Simulation summary

Ga₂LaNiRh (P4/nmm), (100) surface, 4.3 Å thick by HISS -> computed E_gap 0.00 eV
Ru3CuAl2 (P-3m1), (11-20) surface, 4.2 Å film by r²SCAN -> average nearest-neighbor distance 2.527 Å, film thickness t from the outermost nuclear positions 2.417 Å, shortest nearest-neighbor distance 2.506 Å